r2SCAN meta-GGA gives a C-on-O substitution complexed with a Si-on-Hf substitution (C_O–Si_Hf) in o-HfO2 (space group Pca2_1) (charge +2, at a 4-fold site of O, C1 symmetry) (remark: the structure may be metastable in r2SCAN) a minimum C-O bond distance at the defect in the 96-site cell with one k-point of 1.458 Å, an average Si–O bond length (3 bonds of the defect Si, 96-site supercell, single k-point) of 1.671 Å and a net μ_spin of 0 μ_B.